First-principles data

- NbZr₂N (Immm, no. 71): r2SCAN meta-GGA DOS near E_F (about ±0.2 eV) 0.652 states/eV per atom, avg. Fermi velocity v_F 2.777 10⁵ m/s
- Mg₂LaBiO₆ (R3, no. 146): DFT (PBEsol) (remark: without LO-TO splitting) highest optical phonon frequency at Γ 574 cm^-1
- GaS (R-3m, no. 166), (10-10) biaxial strain, ε = +1%: r2SCAN+D3(BJ) average electron effective mass 0.52 m_0
- Nb₃MoCo₂Cu₂ (P4mm, no. 99): OFR2 calculated E_gap 0.0 eV
- Y₂FeAu (P4/mmm, no. 123), (001) biaxial strain, ε = +1.5%: r2SCAN meta-GGA (remark: doubtful) volume per atom 22 Å³/atom
- RbAlS2 (Immm): DFT-LDA direction-averaged hole mass m_h (harmonic mean) 1.015 m_0
- MgCdC2N4 (R-3m): PET-OMat-S (machine-learned potential) volume per atom 13 Å³/atom
- HfMnSb (P4/nmm): N12 volume per atom 18 Å³/atom
- In2Al5P6As (R3m): LAK formation energy per atom -0.6 eV/atom
- C₄HAs₅ (P2₁/c, no. 14): PET-OMAD-S+D3(BJ) (machine-learned potential) bulk elastic modulus 37 GPa
- Ga₄PAsSb₂ (Cm, no. 8): DFT-LDA (remark: doubtful: it includes the strain energy of another functional's geometry) formation energy per atom -0.2 eV/atom
- In₃Ga₃PSb₅ (Pm, no. 6): PET-MAD-S 1.6 (machine-learned potential) formation energy per atom -0.2 eV/atom
- ScCr₄C₄ (I4/m, no. 87), under uniaxial strain of -0.5% in the [110] direction: PET-OMat-S (machine-learned potential) volume per atom 10 Å³/atom
- SiO₂ (P2₁/c, no. 14): HSE06 hybrid DFT calculated E_gap 7.5 eV; vs observed: SiO2 (amorphous, fused silica): band gap = 9.0 eV (298 K)
- He (Fm-3m), at 4 GPa: HSE06+D3 average electron effective mass 0.84 m_0
- Ti₂H₃Br₃ (Amm2, no. 38): HSE06+D3(BJ) calculated E_gap 0.0 eV
- HfRuGa₂ (Cmcm, no. 63): PBEsol+DMFT largest lasting magnetic moment of any d shell in the paramagnetic regime 0.100 Bohr magnetons, largest instantaneous d-shell moment m_inst 1.470 Bohr magnetons, ratio of the quasiparticle effective mass to the band mass 1.077
- Y₃Pt₃Sn (Cmcm, no. 63): HSE06 hybrid DFT calculated E_gap 0.0 eV
- Pt₂Cu₂Zn (R-3m, no. 166): HSE06 hybrid DFT calculated E_gap 0.0 eV
- K₂TlPO₄ (Imm2, no. 44): r2SCAN meta-GGA absorption edge at α = 10 μm⁻¹ 4.618 eV, reflectance at 589 nm 8.350 %, refractive index at 589 nm 1.813, k (589 nm) 0.000, refractive index at 193 nm 1.869, k (193 nm) 0.895
- Ta₆FeBi₂ (P-62m, no. 189), lattice fixed to that of Ta₆FeSb₂: TM calculated E_gap 0.0 eV
- RhCo₇ (Fm-3m, no. 225), +4.5% (001) biaxial strain, out-of-plane dimension fixed: PBEsol+DMFT largest lasting magnetic moment of any d shell in the paramagnetic regime 1.206 Bohr magnetons, largest instantaneous d-shell moment m_inst 1.756 Bohr magnetons, ratio of the quasiparticle effective mass to the band mass 2.896
- ZrTaSiGe (Pmmm, no. 47): DFT (PBEsol) volume per atom 17 Å³/atom
- ScFeSi (Pnma, no. 62): DFT-LDA calculated E_gap 0.0 eV